First-principles data

Compound	Case	Theory	Remark	Minimum bond distance r_min(Si–Si) [Å]	max. Si-Si bond distance [Å]	r(Si_surf–N_ads) [Å]
clean Si(100)-p(2×2) surface with asymmetric dimers	surface Si atom (bonded to 3 Si, and to N of the adsorbate; 0.3 Å below the adsorbate-free surface's top heavy atom; one of 2 alike) beside reacted Ta(NMe2)5 (split into C6H18N3Ta (on Si) and 2 × C2H6N (on Si)), surface coverage 0.85 nm⁻²	r2SCAN+rVV10	other products may be lower	2.35	2.45	1.75